Ca$_2$LaNbO$_6$ (No. 146) (+2% biaxial strain in the (0001) plane) was studied in r2SCAN meta-GGA, where its energy relative to the unstrained cell equals 8.777 meV/atom and its mean in-plane stress, positive in tension equals 4.806 GPa. MgNi$_2$Cu$_3$ (No. 191) was studied in PET-OMat-S (machine-learned potential), where its elastic constant C44 equals 55.83 GPa, its Poisson's ratio (Hill average) equals 0.283, its longitudinal speed of sound in a polycrystal equals 5.415 km/s, its transverse speed of sound in a polycrystal equals 2.980 km/s and its elastic Debye temperature equals 416.8 K. Within MACE-MPA-0 (machine-learned potential), AgGa$_2$AsS$_2$ (No. 119) (at 1 GPa) is found to have a volume of 22.6 Å³/atom. CdZn$_3$Hg$_2$S$_5$Se (No. 8) (+1.2% biaxial strain in the (001) plane) was studied in r²SCANh+SOC, where its theoretical band gap equals 1.41 eV.